Computed values

Formula, System, Method, Remark, Q_Bader of Ru (ground state) [e], "Ru Bader charge (core-hole state, incl. hole charge) [e]"
bare Ru(0001), "surface Ru atom (bonded to 9 Ru, and to Cl of the adsorbate; level with the adsorbate-free surface's top heavy atom; one of 3 alike) beside reacted ClF3 (split into Cl (on Ru) and 3 × F (on Ru)), coverage 0.99 per nm²", r²SCAN on r²SCAN+rVV10 geometries, other products may be lower, 0.10, -0.19